Task: estimate the PBEsol result for K2TaNbO6 in Fm-3m, #225.
Answer: electron effective mass 0.39 mₑ